Computed values

an O dangling bond (backed by three Hf) with F in place of the O near the interface of amorphous HfO2 on monolayer WS2, 1.5 Å into the amorphous HfO2 from interface 2 | r2SCAN+rVV10 (remark: one site in one model; shallow levels aren't counted) | lowest-energy charge state throughout the monolayer WS₂ gap: 0.00 e